PBEsol+DMFT gives the Zr_{Ge}^{0} defect (site 1 of 3) in ZrNi6Ge6 [No. 162] (39-atom simulation cell) a largest screened d-shell local moment in the paramagnetic phase of 0.074 Bohr magnetons and a largest equal-time local magnetic moment of any d shell of 0.987 Bohr magnetons.

GGA-PBEsol gives Zn3TlInSe6 [No. 146] a formation enthalpy of -0.50 eV per atom.

r²SCAN predicts that a (100)-oriented Cs2CuAuI6 surface [No. 139] (4.0-Å-thick slab) has a surface energy γ of 0.13 J/m^2.

GGA-PBEsol gives a (100)-oriented Pt5Cu2Ga surface [No. 55] (8.1-Å-thick slab) a workfunction of 5.09 eV.

r²SCAN gives a neutral Zr vacancy (site 3 of 5) in Zr12InAl3 [P4/mmm] (32-atom cell) a mean radial shift ⟨Δr⟩ of the defect's first neighbours (negative if inward) of -0.075 Å and a maximum atomic displacement in the host lattice of 0.159 Å.

HSE gives the Li_{Ge} defect in GeSe2 [No. 122] (sublattice concentration 1/10) a calculated widest gap in the density of states around E_F of 1.603 eV, a calculated gap between the highest occupied and lowest unoccupied levels of 0.000 eV, a total spin moment m_s of the cell of 3 Bohr magnetons and a maximum local spin moment of 0.371 Bohr magnetons. Experimentally, undoped GeSe2 (amorphous) has an optical gap of 2.24 eV (298 K, approximate).

MACE-MPA-0 (machine-learned potential) gives Cs2IrCl4Br2 [I4/mmm] a formation enthalpy of -1.30 eV per atom.

LDA gives the Al_{P}^{0} defect (site 1 of 5) in In4Al2NP5 [No. 6] (supercell size: 24 atoms, reference: pure elements) (remark: doubtful: it includes the strain energy of another functional's geometry) a formation energy of 3.16 eV.

WC predicts that Ru3RhAl4 [No. 123] (remark: doubtful) has a density of electronic states g(E) within roughly 0.4 eV on either side of the Fermi level of 0.581 states/eV per atom.

r²SCAN gives a slab model of the (110) surface of Pd8Te (~12 Å thick, outermost Pd replaced by Ni) a calculated band gap of 0.00 eV.

LDA predicts that B substituting for C in PbCO2Cl [C2/m] (1 in 8) has a total spin moment m_s of the cell of 1 Bohr magnetons and a maximum local spin moment of 0.108 Bohr magnetons.

TASK predicts that a (100)-oriented Sc5SbTe4 surface [No. 87] (9.2-Å-thick slab) has a workfunction of 2.64 eV.